DFT results

| Compound | Space group | Theory | Remark | Energy of mixing from BiSeI and BiSeBr in the Pnma structure [meV/atom] |
|---|---|---|---|---|
| orthorhombic Bi$_{2}$Se$_{2}$IBr | No. 31 | rev-vdW-DF2 | doubtful: the cell and its end members may not have kept one structure | 3.180 |